crystal & space group & case & theory & remark & result \\
\hline
β-titanium trichloride & - & neutral $\mathrm{V_{Ti}}$, 24-atom cell & LDA & doubtful: the average over energy may be far from the value at the Fermi level itself, and can even change the other way & DOS within ~0.4 eV of E$_{F}$ 0.103 states/eV per atom \\
CGe$_{2}$Si$_{5}$ & P$\bar{4}$2m & - & PET-OMAD-S (machine-learned potential) & - & polycrystalline transverse sound velocity 3.769 km/s; Debye temperature from elastic constants 480.8 K \\
potassium zinc arsenide K$_{4}$ZnAs$_{2}$ & R$\bar{3}$m & $\mathrm{Au_{Zn}}$, 1 in 4 & r2SCAN & - & net spin magnetisation per cell 1 μ_B; max. atomic spin moment m$_{s}$ 0.158 μ_B \\
Ir-Mn compound IrMn & P4/mmm & - & PBE & - & DOS within ~0.2 eV of E$_{F}$ 0.921 states/eV per atom; mean magnitude of the group velocity on the Fermi surface 5.095 10⁵ m/s; spin polarisation near the Fermi level 15.06 %; max. atomic spin moment m$_{s}$ 1.140 μ_B \\
lanthanum yttrium oxide La$_{3}$YO$_{6}$ & P3m1 & $\mathrm{F_{O}}$ (site 2 of 6), 5.56% F & HSE06 & doubtful: the moment doesn't fit the electron count, so bands are partly filled on this k-mesh & calculated largest eigenvalue gap in the neighborhood of the Fermi level 5.047 eV; calculated ε(lowest unoccupied) − ε(highest occupied) 0.000 eV; net spin magnetisation per cell 0.500 μ_B; max. atomic spin moment m$_{s}$ 0.034 μ_B \\
BrCl$_{5}$Cs$_{6}$ & Cmmm & neutral $\mathrm{V_{Cl}}$ (site 1 of 3), 24-atom cell & PBEsol & - & average nearest-neighbor outward relaxation at the defect site 0.028 Å; maximum host-atom displacement 0.028 Å \\
ordered Sn$_{0.25}$Si$_{0.75}$(11$\bar{2}$0) surface & R3m & 12.2 Å film, hydrogen-capped & r2SCAN & - & IP 4.64 eV \\
ordered CdSe$_{0.25}$S$_{0.75}$ & P$\bar{4}$3m & - & PET-MAD-S 1.6 (machine-learned potential) & - & bulk modulus 58 GPa \\
Ge$_{5}$HfN$_{8}$ & I$\bar{4}$ & neutral $\mathrm{H_{i}}$, 28-atom cell, from the pure elements & WC & doubtful: it includes the strain energy of another functional's geometry & E$_{f}$ 0.73 eV \\
BrCl$_{5}$Cs$_{2}$Pb$_{2}$ & I4/mmm & - & PBEsol & - & E$_{form}$ -1.53 eV per atom \\
S$_{2}$Se$_{2}$Sn$_{3}$Te$_{2}$ & - & two-dimensional crystal & PBEsol & doubtful & effective mass of electrons 0.30 m_0 \\
scandium aluminate & R32 & $\mathrm{Pb_{Al}}$, 1 in 8 & PBEsol & - & calculated largest eigenvalue gap in the neighborhood of the Fermi level 2.120 eV; calculated ε(lowest unoccupied) − ε(highest occupied) 0.099 eV \\